First-principles data

We ran r²SCAN on the Cu-Ga-Al compound CuGaAl (space group P4/nmm, #129) and found that its colour CIELAB (L*) is 77, its colour CIELAB (a*) is -1, its colour CIELAB (b*) is -18 and its colour CIELAB (C*) is 18.

We ran r²SCAN on the La-Y compound La7Y (space group Fm-3m, #225) and found that its colour CIELAB (L*) is 88, its colour CIELAB (a*) is -1, its colour CIELAB (b*) is 1 and its colour CIELAB (C*) is 1.

We ran r²SCAN on the titanium rhodium germanide TiRhGe (space group P-62m, #189) and found that its colour CIELAB (L*) is 77, its colour CIELAB (a*) is 1, its colour CIELAB (b*) is -4 and its colour CIELAB (C*) is 4.

We ran r²SCAN on the Ni-Rh-Cu compound NiRhCu6 (space group Amm2, #38) and found that its colour CIELAB (L*) is 85, its colour CIELAB (a*) is 0.00, its colour CIELAB (b*) is 3 and its colour CIELAB (C*) is 3.